Computed values

DFT-r2SCAN run on GaAs (F-43m), interstitial Zn at the perfect screw dislocation, Burgers vector 1/2⟨110⟩, line along ⟨110⟩, core structure: glide set, reconstructed with a double period, one defect per 16.0 Å of line (remark: this method missed its lab check in Si) finished: binding energy to the dislocation (positive = attractive) for a mid-gap Fermi level, charge state 0 at the core and +2 in the bulk = 2.21 eV, defect–dislocation binding energy for q = 0, positive for attraction = 2.35 eV
HSE06 on HSE06+D3(BJ) geometries run on a-SiO₂ on monolayer MoS₂, O atom (bonded to 2 Si at 1.62 Å with an angle of 129°; 5.3 Å from the defect's centre; 6.3 Å into the amorphous SiO2 from the interface) at an O vacancy (charge 0; 2.7 Å into the amorphous SiO2 from the interface) in a stack (remark: one small model of the interface) finished: O IAO charge (ground state) = -0.93 e
DFT-r2SCAN run on indium zinc oxide (amorphous, 1 In per 3 Zn), Zn atom (bonded to 4 O; 2.33 Å from the defect) at interstitial H (charge +1; as a hydroxyl; nearest metals Zn at 2.3 Å, Zn at 2.5 Å, Zn at 2.5 Å, Zn at 2.5 Å and In at 2.6 Å) (remark: such values missed their lab check; a learned potential made the glass) finished: ⁶⁷Zn NQCC (C_Q) = 18.7 MHz, quadrupolar asymmetry = 0.69
rev-vdW-DF2 run on AlCl₃* → AlCl₂* + Cl* on I-precovered, Al-terminated Al₃Ti(110) (6.4 I/nm²), slab area 1.4 × 10⁻¹⁴ cm² per cell (remark: this method missed its lab check on clean surfaces' barriers; an adsorbed state may be short-lived; the layer has a lower arrangement that the search missed; the saddle has no imaginary mode on a rigid slab; getting through the layer probably has a higher barrier; the saddle is mainly another motion than the bond's breaking) finished: activation energy (Ea) relative to the adsorbed reactant state = 1.40 eV